{"compound": "amorphous In-Ga-Zn-O (In:Ga:Zn = 2:1:3)", "system": "90 O atoms, defect-free, quenched sample 6", "method": "DFT-r2SCAN", "remark": "not checked against measurements; a learned potential made the glass", "σ of the initial-state O 1s CLS over atoms [eV]": 0.38, "most negative deviation of the initial-state oxygen 1s binding energy from its mean [eV]": -0.75, "largest positive deviation of the initial-state O 1s core-electron binding energy (CEBE) from its mean over the atoms [eV]": 0.96}
{"compound": "β-Si3N4", "space_group": "P63/m", "system": "Bi on Si's site, charge -2, spin 1/2, about Cs symmetry, nucleus: N with 3 Si at 1.73 to 1.77 Å, 3.06 Å from the atom with the most spin, mean of 2 alike", "method": "r2SCAN on HSE06 geometries", "remark": "in a test radical the isotropic part was over 25% off the all-electron value", "¹⁴N Fermi contact hyperfine constant [MHz]": 7.05, "axial part b of the ¹⁴N hyperfine interaction (A∥ = a_iso + 2b) [MHz]": 1.33}
{"compound": "tetragonal dititanium nitride", "space_group": "P42/mnm, #136", "system": "point defect Zn_N, rich limits set by the pure elements or spontaneous vacancies, ignoring other compounds", "method": "PBEsol on r2SCAN geometries", "remark": "not checked against measurements", "Zn impurity formation energy in the Ti-rich limit, referenced to bulk Zn [eV]": 3.18, "Zn impurity formation energy in the N-rich limit, referenced to bulk Zn [eV]": 7.60}
{"compound": "p(2×2) asymmetric-dimer reconstruction of clean Si(100)", "system": "C atom (bonded to 3 H and C; one of 3 alike) of intact adsorbed tBuNH2, coverage 0.85 per nm²", "method": "r2SCAN ΔSCF on r2SCAN+rVV10 geometries", "remark": "not checked against measurements", "core-level C 1s binding-energy shift (relative to C bonded to 3 H and C in gaseous tBuNH2) [eV]": -0.10}
{"compound": "sapphire (aluminum(III) oxide)", "system": "Y_Al-Mg_Al associate, charge +1, spin 1, about C1 symmetry, nucleus: O with 2 Al at 1.91 to 1.93 Å, 1 Mg at 2.00 Å, 1 Y at 2.12 Å and 1 O at 2.16 Å, 2.62 Å from the atom with the most spin", "method": "PBEsol on HSE06 geometries", "¹⁷O Fermi contact term [MHz]": -26.3, "¹⁷O anisotropic hfi parameter (A∥ − a)/2 [MHz]": -23.9, "¹⁷O quadrupolar coupling constant CQ [MHz]": -4.30, "Voronoi atomic spin population ρ [electrons]": 0.310}
{"compound": "amorphous In-Ga-Zn-O (In:Ga:Zn = 2:3:1)", "system": "O atom (bonded to 2 In and 2 Ga; to 1 In and 2 Ga without the defect; 3.32 Å from the defect) at interstitial H (charge -1; as a hydroxyl; nearest metals Zn at 2.3 Å, Zn at 2.4 Å, In at 2.6 Å, Ga at 2.6 Å and Ga at 2.7 Å)", "method": "DFT-r2SCAN", "remark": "such values missed their lab check; a learned potential made the glass; metals trap two of the electrons, and in HSE06 such forms are almost never as stable as charge +1; includes a lasting rearrangement of the glass", "electric quadrupole coupling constant C_Q of the O-17 nucleus [MHz]": -1.08, "asymmetry parameter η of the electric field gradient tensor": 0.71}
{"compound": "single Sn atom adsorbed on Ni(100)", "method": "RPBE", "shortest distance to an Ni atom at the most stable adsorption site [Å]": 2.62, "zad − z_top(clean) at the lowest-energy site [Å]": 1.93, "Bader charge at the lowest-energy site [e]": 0.36, "unsigned Hirshfeld spin moment of the adatom in its ground-state adsorption site [Bohr magnetons]": 0.13}
{"compound": "two-layer stack of CdI2-type ZnBr2 atop SnS2 in antiparallel AbC AcB order", "system": "sites lettered from the bottom, anions in capitals, strained to a common lattice", "method": "DFT (LDA)", "remark": "not checked against measurements", "valence-band maximum (VBM) vs. vacuum above the slab [eV]": -6.741, "CB edge position vs. top vacuum level [eV]": -5.243}
{"compound": "a 6-atom W cluster on hydroxylated monoclinic HfO2(-111), with 2.3 terminal OH and 2.3 bridging OH per nm²", "system": "unreacted with the surface", "method": "HSE06+D3(BJ)//r2SCAN+rVV10", "remark": "the same calculation in r2SCAN+rVV10 missed its lab check; rests on an intact structure that is metastable against reacting with the surface; a lower structure may have been missed; the flat form isn't level", "E(heaped or upright) − E(flat-lying) [eV]": -2.73}
{"compound": "WBr5···SiF2 reactant complex on the gas-phase insertion pathway to W(SiBrF2)Br4", "system": "doublet", "method": "PBE0-D3(BJ)//ωB97X-D3(BJ)", "remark": "not checked against measurements; strong spin-orbit coupling is left out", "H_rel (298 K, separated reactants as zero) [kJ mol⁻¹]": -30.3}
{"compound": "wurtzite gallium mononitride", "space_group": "P63mc, #186", "system": "Mg_Ga-As_N associate, charge 0, spin 1/2, about C3v symmetry, nucleus: Mg with 4 N at 1.99 to 2.46 Å and 1 As at 2.52 Å, part of the defect, 2.52 Å from the atom with the most spin", "method": "DFT-HSE06", "magnesium-25 quadrupole coupling constant eQV_zz/h [MHz]": 21.8, "ηQ": 0.00, "Voronoi atomic spin population ρ [electrons]": 0.057, "integrated s spin density inside the atomic PAW sphere [electrons]": -0.002, "p-orbital spin population in the atom's PAW sphere [electrons]": 0.006, "d contribution to the site's PAW-sphere spin magnetisation [electrons]": 0.007}
{"compound": "cubic scandium sesquioxide", "system": "F_O-F_O associate, charge -2", "method": "DFT-r2SCAN", "remark": "leaves out electrons in basins with no nucleus", "Bader effective charge of an individual O atom at a distance of 4.0 Å from the defect center [e]": -1.39, "Bader effective charge of an individual O atom at a distance of 4.2 Å from the defect center [e]": -1.41, "Bader effective charge of an individual Sc atom at a distance of 4.3 Å from the defect center [e]": 1.91, "Bader effective charge of an individual Sc atom at a distance of 4.7 Å from the defect center [e]": 2.06, "Bader effective charge of an individual Sc atom at a distance of 5.0 Å from the defect center [e]": 1.91}
{"compound": "EtCpH adsorbed on Ni/Si-terminated NiSi(111) precovered with 1.9 (EtCp) per nm²", "system": "1.54 nm² cell, EtCpH: 1-ethylcyclopentadiene", "method": "optB88-vdW//rev-vdW-DF2", "remark": "the same calculation in rev-vdW-DF2 missed its lab check on clean surfaces; the clean surface's cell may differ in width", "change in adsorption energy relative to the clean surface (positive = weaker binding) [eV]": 0.19}
{"compound": "monolayer of HfOI2 isostructural with NbOI2", "system": "in a form with no polar shift, on the polar form's lattice", "method": "DFT-PBEsol", "remark": "not checked against measurements; it has no polar well", "energy difference ΔE (this structure minus the polar one) [meV per 8-atom cell]": 0.0}
{"compound": "amorphous InGaZnO4 surface at a coverage of 6.9 OH per nm²", "system": "C atom (in C8H23N2Si; bonded to 3 H and C; one of 4 alike) of reacted SiH2(NEt2)2 (turned into C8H23N2Si (with H from the slab, on Ga and O)), coverage 0.43 per nm²", "method": "r2SCAN+rVV10", "remark": "one small patch, and a learned potential made the glass; the surface is metastable, as it has a lower form; other products may be lower", "internuclear distance of the carbon-hydrogen bond [Å]": 1.09, "d(C–C) [Å]": 1.52, "height relative to the topmost heavy atom of the surface before adsorption [Å]": 1.5}
{"compound": "wolfram", "space_group": "Im-3m, #229", "system": "ordered alloy with Pb on 1 of 16 W sites, neutral W15Pb cell of symmetry Pm-3m, in tension along [100], other stresses relaxed", "method": "DFT-PBEsol", "true axial stress σt under 1% tensile strain [GPa]": 3.25, "true axial stress σt under 2.5% tensile strain [GPa]": 7.68, "true axial stress σt under 5% tensile strain [GPa]": 13.7, "true axial stress σt under 7.5% tensile strain [GPa]": 18.1, "true axial stress σt under 10% tensile strain [GPa]": 20.2, "true axial stress σt under 12.5% tensile strain [GPa]": 20.6}
{"compound": "bare In0.5Ga0.5As (110) substrate", "system": "Xe atom (no bond to the surface) of reacted XeF2 (split into Xe (with no bond to the surface), F (on Ga) and F (on As)), coverage 0.69 per nm²", "method": "r2SCAN ΔSCF on r2SCAN+rVV10 geometries", "remark": "not checked against measurements; the alloy is an ordered stand-in; other products may be lower", "Xe 3d5/2 binding energy shift relative to Xe bonded to 2 F in gas-phase XeF2 [eV]": -4.44, "Xe 3d5/2 CLS in the initial-state approximation, relative to Xe bonded to 2 F in an isolated XeF2 molecule [eV]": -2.77, "final-state component ΔE_final of the Xe 3d5/2 shift from Xe bonded to 2 F in XeF2 gas [eV]": -1.67}
{"compound": "amorphous In-Ga-Zn oxide (In:Ga:Zn = 10:1:1)", "system": "O atom (bonded to 1 In, 1 Ga and 1 Zn; 2.99 Å from the defect) at interstitial H (charge -1; as H on metal; nearest metals In at 1.7 Å, Zn at 2.2 Å, Ga at 3.0 Å, In at 3.1 Å and In at 3.5 Å)", "method": "DFT-r2SCAN", "remark": "such values missed their lab check; a learned potential made the glass; usually not the lowest form at this charge; includes a lasting rearrangement of the glass; the sign means little, as η is near 1", "electric quadrupole coupling constant C_Q of the O-17 nucleus [MHz]": 4.68, "asymmetry parameter η of the electric field gradient tensor": 0.93}
{"compound": "zircon (ZrSiO4)", "system": "Al_Si-Al_Si associate, charge -1, spin 1/2, about Cs symmetry, nucleus: Al with 4 O at 1.70 to 1.81 Å, part of the defect, 1.81 Å from the atom with the most spin", "method": "DD-PBE0 on HSE06 geometries", "remark": "this charge is never the stable one", "Voronoi atomic spin population ρ [electrons]": -0.005}
{"compound": "rutile tin(IV) oxide", "system": "Zn_Sn-N_O associate, charge -2, spin 1/2, about C2v symmetry, nucleus: N with 1 Zn at 2.06 Å and 2 Sn at 2.08 Å, part of the defect and with the most spin", "method": "DFT-HSE06", "¹⁴N HFC principal value Aii (lowest in magnitude) [MHz]": -13.8, "¹⁴N A-tensor eigenvalue of intermediate magnitude [MHz]": -14.9, "largest-magnitude principal component of the nitrogen-14 hyperfine interaction [MHz]": 109, "part of the ¹⁴N hyperfine constant a_iso due to core-electron spin polarization [MHz]": -42.8}
{"compound": "(01-12) InF3", "system": "ligand transfer F* + Zn(CH3)2 → CH3* + ZnF(CH3), which hands CH3 to a top In atom (originally bonded to 6 F), 1.17 nm² cell", "method": "ωB97M-V//r2SCAN+rVV10", "remark": "r2SCAN+rVV10 missed its lab check on barriers; a barrierless path may exist; a lower path may exist; the product has a lower form; the saddle may be that of another motion", "largest cumulative energy rise from any state to a later one on the reaction and desorption pathway [eV]": 2.21}
{"compound": "intermediate of the gas-phase ligand exchange ScCp2Cl + Al(CH3)3 → Sc(CH3)CpCl + Al(CH3)2Cp", "system": "singlet, with both the old and the new bonds", "method": "ωB97X-D3(BJ)", "Sc-C bond length (bond that breaks during the reaction) [Å]": 2.48, "Sc-C MBO (bond broken on reaction)": 1.49, "Al-C bond length (bond that breaks during the reaction) [Å]": 2.01, "Al-C MBO (bond broken on reaction)": 0.78, "Sc-C internuclear distance for the bond formed in going from reactants to products [Å]": 2.49, "Mayer bond order for the scandium–carbon bond established in the course of the reaction": 0.48}
{"compound": "TiSi2O6 (amorphous)", "system": "one Xe atom, at one cell's bottleneck, in a ring of 3 Ti, 6 Si and 9 O atoms, centred 1.66 Å from the nearest atom of the undisturbed glass, closest contact Xe to Ti 2.81 Å", "method": "r2SCAN+rVV10", "remark": "a learned potential made the glass", "length of the jump through the saddle point [Å]": 5.2, "Δr_max of the glass atoms (initial to final state of the jump) [Å]": 1.6, "Em of that single hop from its higher-energy site (coarser settings) [eV]": 0.94, "single-hop migration barrier from the deeper site (coarser settings) [eV]": 1.00}
{"compound": "a-InZnO (In:Zn = 2:1)", "system": "hydroxyl's O at interstitial H (charge +1)", "method": "LAK with a full core hole on r2SCAN geometries", "remark": "such values missed their lab check; a learned potential made the glass; some sites aren't minima in HSE06; some sites include a lasting rearrangement of the glass", "32-site average of the O K-shell photoabsorption threshold Eth (0.25 Mb crossing, 1 eV smearing, calibrated to the experimental ZnO peak position) [eV]": 533.30, "32-site minimum of the O K-shell photoabsorption threshold Eth (0.25 Mb crossing, 1 eV smearing, calibrated to the experimental ZnO peak position) [eV]": 532.43, "photon energy at which the O K-edge absorption cross-section rises to 0.25 Mb (highest of 32 sites, 1 eV broadening, calibrated on the experimental ZnO peak) [eV]": 534.02, "O K-edge NEXAFS onset scatter (1σ, N = 32 sites) [eV]": 0.40, "5-site average of the K-shell photoabsorption threshold Eth of O in 2-fold In coordination (0.25 Mb crossing, 1 eV smearing, calibrated to the experimental ZnO peak position) [eV]": 532.97, "⟨E_onset⟩ of O K-edge XAS over the 10 sites bound to 2 In and 1 Zn (σ = 0.25 Mb, 1 eV smearing, energy scale set by the measured ZnO peak) [eV]": 533.41}